{"formula": "(001)-oriented LiGaO2 surface", "sg": "I41/amd, tetragonal", "case": "thickness t = 4.3 Å", "xc": "r2SCAN", "remark": "doubtful: it includes the strain energy of another functional's geometry", "surface energy [J/m²]": 1.27}